DFT results

| Crystal | System | Method | Remark | Result |
|---|---|---|---|---|
| adsorbate-free CoSi₂(111) cut to expose an intact Si-Co-Si sandwich layer | surface Co atom (bonded to 7 Si, and to C of the adsorbate; 0.4 Å below the adsorbate-free surface's top heavy atom) beside reacted EtCOOH (split into C3H5O (on Co and Si) and OH (on Si)), adsorption density 0.91 nm⁻² | r2SCAN on r2SCAN+rVV10 geometries | other products may be lower | ground-state partial charge on Co from Bader analysis -0.82 e; Co Bader charge (core-hole state, incl. hole charge) -0.62 e |
| bare Co(0001) | surface Co atom (bonded to H and 9 Co, and to S of the adsorbate; 0.1 Å above the adsorbate-free surface's top heavy atom) beside the adsorbed product of the step EtSH → SEt* + H* (EtSH dissociates at a bond to H), coverage 1.19 per nm² | r2SCAN on r2SCAN+rVV10 geometries | the product may have lower forms | ground-state partial charge on Co from Bader analysis 0.16 e; Co Bader charge (core-hole state, incl. hole charge) 0.04 e; ground-state local spin moment of Co 1.68 μB; Co local magnetic moment (spin part, with core hole) 0.42 μB |